First-principles data

LiIr2O6 in P321, no. 150 | r²SCAN | mass density: 9.30 g/cc | E_hull (compound itself excluded from the hull): 36 meV/atom | E_coh: 4.66 eV atom⁻¹ | N(E_F): 0.59 per eV per atom
Mo2IrB2 in Pnnm, no. 58 | GGA-PBEsol | net spin moment: 0.00 Bohr magnetons per atom
RaAu2Bi4(110) slab in P4_2/mnm, no. 136 | r²SCAN+rVV10 | WF: 4.15 eV
Na2GeS3 in P2_1/c, no. 14 | the study of doping limits (r²SCAN, against HSE06's band edges) | n-type doping limit below the conduction band minimum: 1.10 eV
ZnHfN2 in Pna2_1, no. 33 | HSE | net spin moment: 0.00 Bohr magnetons per atom
Nb3B4 in Immm, no. 71 | r²SCAN | elongation of the equilibrium morphology: 1.03 | Wulff shape flatness: 1 | percentage area of the main crystallographic form in the equilibrium habit: 49 % | average surface energy γ_avg of the Wulff particle: 2.93 J/m2 | E_f of a 5 nm nanoparticle: -0.591 eV atom⁻¹ | sphericity of the Wulff shape: 0.93
Ga2Se5 in C2/m | the study of doping limits (r²SCAN+rVV10, against HSE06's band edges) | n-type doping limit below the conduction band minimum: 0.807 eV | p-type Fermi-level pinning energy above the valence-band maximum: 0.32 eV
Sc5C2Cl9 in P-1, no. 2 | HSE | calculated E_g^dir: 2.32 eV
Y6Mg5Sn(001) slab in Cmmm, no. 65 | r²SCAN | surface formation energy: 1.07 J/m2
hexagonal FeInO3 in P63/mmc, (10-10) surface | r²SCAN+U | NH3 adsorption energy (ΔE_ads) at a cationic metal or metalloid center: -1.21 eV
Ta44MnB90 in C2/m, no. 12 | GGA-PBEsol | mass density: 12.27 g/cc | E_hull (compound itself excluded from the hull): 37 meV/atom | N(E_F): 0.31 per eV per atom
Ga3AsSe3 in Cm, no. 8 | r²SCAN+rVV10 | B_0: 47 GPa